{"compound": "ordered In0.2Al0.8As0.4Sb0.6", "space_group": "Cm, #8", "system": "[010] axis strained uniaxially by -1%", "method": "optB88-vdW", "calculated direct gap E_g,dir [eV]": 0.886}
{"compound": "In5Ga2P5As2", "space_group": "R3m, #160", "system": "pressurized to 3 GPa", "method": "HSE06", "calculated direct gap E_g,dir [eV]": 1.048}
{"compound": "HfTi2Pt4Bi4", "space_group": "I-42m, #121", "method": "PBEsol", "calculated direct gap E_g,dir [eV]": 0.728}
{"compound": "HfSnS4", "space_group": "P3m1, #156", "method": "rVV10", "calculated direct gap E_g,dir [eV]": 1.616}